Computed values

Compound; Symmetry; Case; Functional; Remark; Result
Pb adatom on free-standing 1L 1H-MoSe2 with one top-face Se atom exchanged for O; -; landing site for approach from below; r2SCAN+rVV10; this method missed its lab check; height above the mid-plane of the sheet -4.46 angstrom
diamond-cubic Ge; Fd-3m; Bi on Ge's site next to S on Ge's site, at the measured lattice, charge 0, spin 1/2, about Cs symmetry, nucleus: Bi with 3 Ge at 2.69 to 2.72 Å, part of the defect, 3.58 Å from the atom with the most spin; DD-PBE0 on HSE06 geometries; "this charge is never the stable one; sensitive to the k-mesh"; ∫(ρ↑ − ρ↓) dV over the atom's Voronoi cell 0.021 electrons
monoclinic ZrO2(-111) hydroxylated to 4.5 bridged OH groups/nm²; -; Ga atom (bonded to 3 C, and to O of the surface) of intact adsorbed GaMe3, areal coverage of 0.75 per square nanometer; r2SCAN+rVV10; a bond of the surface opens; "min. Ga-C bond distance 1.98 angstrom; longest Ga–C bond length 2.00 angstrom; Ga–O bond length to the surface 2.04 angstrom; vertical offset Δz from the highest non-H atom of the pre-adsorption surface 1.9 angstrom"
monoclinic hafnia; P2_1/c, #14; (Va_O–Va_O) defect complex, on O bonded to 4 Hf at 2.20 Å on average and O bonded to 3 Hf at 2.08 Å on average, magnetization 1 μB per cell at charge +1 and 0 μB per cell at charge 0; HSE06; such barriers missed their lab check, and real ones can be far lower; "ΔEb for electron capture, q = +1 (classical, from potential energy curves along the configuration coordinate) 0.25 eV; Marcus barrier height for electron trapping at the defect with charge +1 0.20 eV"
Si3Ge (P-4m2) at a substitutional Pb doping level of 1.5×10²¹/cm³ (12.5% of Ge positions); -; ordered alloy, periodic dopants in charge state q = 0, undoped lattice parameters from r2SCAN, w/o SOC; r2SCAN; not checked against measurements; "conduction valley energy at k = 0.33·Z (from Γ) relative to the CBM in the undoped host 0.189 eV; doping-induced change in the energy of the electron valley at 0.33 along the Γ→Z line above the conduction band edge 0.097 eV"
SiC; F-43m; B on Si's site at the perfect screw dislocation, Burgers vector 1/2⟨110⟩, line along ⟨110⟩, core structure: glide set, reconstructed with a double period, one defect per 12.3 Å of line; r2SCAN; -; "shortest interatomic distance to B at the core in charge state +1 1.61 angstrom; Löwdin charge on B at the dislocation core in charge state +1 0.20 e; distance of the lowest-energy site from the dislocation core centre, charge state +1 1.1 angstrom; Voronoi excess volume, before segregation, of its most favourable core site at charge +1 17.9 %"
O vacancy in amorphous In2O3 (in cells of 150 atoms); -; site-averaged, Fermi level at the conduction band minimum (n-type limit), ½O2 reference; HSE06; "a learned potential made the glass; not checked against measurements; some of its traps are shallow in r2SCAN, and may ionise in a larger cell"; ΔEf (charge 0) 3.12 eV
third transition state in the aqueous cleavage of the B-N bond of B(NH2)2-NHB(NH2)2 (a cluster model of boron nitride) by H3PO4; -; "3 further explicit waters, etchant at 1 mol/L, associative path; at this point: H transfer"; ωB97M-V/SMD//B3LYP-D4; -; "Wiberg bond order (WBO) of the boron–nitrogen bond to the leaving group 0.70; IAO charge on the central B atom 0.79 e; leaving N atom charge (IAO) -0.70 e"
alpha-gallium nitride; -; (Va_Ga–Fe_Ga) defect complex, energetically preferred configuration in each charge state; HSE06; "the spin is unsure; not checked against measurements"; "relaxation volume of the defect with charge -1, electron chemical potential at the VBM 3.6 Å^3; relaxation volume for q = -1, EF at the CBM -2.5 Å^3; strain derivative of the defect formation energy, dE_f/dε, for biaxial tension in the (001) plane, q = -1, EF at the VBM -40 meV/%; minimum ∂E_form/∂ε over orientations, uniaxial tension along [100] with lateral relaxation, charge state -1, Fermi level at Ev -18 meV/%; upper limit over orientations of the formation energy vs. tensile strain slope, uniaxial stress along [100], charge -1, Fermi energy at the valence band edge -9 meV/%"
aqueous cleavage of the Ge-O bond of Ge(GeH3)(OH)2-OGeH3 (a cluster model of germanium's native oxide) by HF with H3O⁺; -; associative mechanism, 3 additional explicit waters, preformed etchant complex at 1 mol/L; ωB97M-V/SMD//B3LYP-D4; this method missed its lab check; "ΔG(separated reactants → reactant complex) at 25 °C 14.3 kJ/mol; free energy of TS1 (Ge–F formation with H transfer) relative to the isolated reactants at 25 °C 21.5 kJ/mol; G(first intermediate, adduct) − G(separated reactants) at 25 °C -2.2 kJ/mol; ΔG of TS2 vs. separated reactants (H transfer, 25 °C) 6.9 kJ/mol; Gibbs free energy change from the separated reactants to the second intermediate, an adduct, at 25 °C 4.4 kJ/mol; free energy at 25 °C of the third activated complex (cleavage of the Ge-O bond) with the separated reactants taken as zero 14.2 kJ/mol"
non-crystalline In-Ga oxide of metal composition In:Ga = 1:5; -; "O atom (bonded to 3 Ga; to 4 Ga without the defect; 3.40 Å from the defect) at interstitial H (charge -1; as a hydroxyl; nearest metals Ga at 2.3 Å, Ga at 2.8 Å, Ga at 2.8 Å, Ga at 2.8 Å and Ga at 3.2 Å)"; HSE06 on r2SCAN geometries; "such values missed their lab check; a learned potential made the glass; the structure isn't a minimum in HSE06; metals trap two of the electrons, and in HSE06 such forms are almost never as stable as charge +1"; ¹⁷O quadrupole coupling constant (C_Q) 5.37 MHz
amorphous 4:2:3 indium-gallium-zinc oxide; -; "metal with a share of the trapped electrons at an O vacancy holding one H (charge -1; with two electrons trapped on metals)"; LAK on r2SCAN geometries; "such values missed their lab check, which had only other elements; a learned potential made the glass; most sites may ionize in a larger cell; some sites include a lasting rearrangement of the glass; most sites are probably less stable than at charge +1"; "unsigned ¹¹⁵In QCC (C_Q), avg. of 27 In sites 256 MHz; min. absolute ¹¹⁵In QCC (C_Q, 27 In sites) 138 MHz; ¹¹⁵In nuclear quadrupole coupling constant C_Q (absolute value, maximum over 27 indium sites) 465 MHz; spread (1 s.d.) in the absolute value of the nuclear quadrupole coupling constant C_Q of ¹¹⁵In among 27 sites where the atom is indium 73 MHz; mean magnitude of the ¹¹⁵In quadrupolar coupling constant C_Q over the 9 sites coordinated by 3 O 284 MHz"